DFT results

compound	space group	case	functional	IPA optical dielectric constant including spin-orbit interaction
TlBi₃O₄I₂	Amm2, orthorhombic	gap: HSE06, wavelength: 1550, thickness: 500	PBE with spin-orbit coupling, by independent particles and with the shift to HSE06's gap	7.13